1. Pt5Ga in Cmmm: r2SCAN Bader partial charge averaged over Pt sites -0.21 e, Bader partial charge averaged over Ga sites 1.04 e